First-principles data

At the r2SCAN with semicore states level, an O atom (bonded to 2 In, 1 Ga and 1 Zn at 1.86 to 2.30 Å) in melt-quenched amorphous InGaZnO₄ (quench rate 3 K/ps) (defect-free, quenched sample 7) (remark: such values missed their lab check; a learned potential made the glass) shows a ¹⁷O quadrupole coupling constant (C_Q) of -2.14 MHz.
According to HSE06 on r2SCAN geometries, an O atom (bonded to 1 In, 1 Ga and 2 Zn; 3.96 Å from the defect) at interstitial H (charge +1; as a hydroxyl; nearest metals In at 2.5 Å, In at 2.6 Å, Zn at 2.7 Å, In at 2.8 Å and Zn at 2.8 Å) in amorphous In-Ga-Zn-O (In:Ga:Zn = 1:1:2) (remark: such values missed their lab check; a learned potential made the glass) has a ¹⁷O quadrupole coupling constant (C_Q) of 2.70 MHz.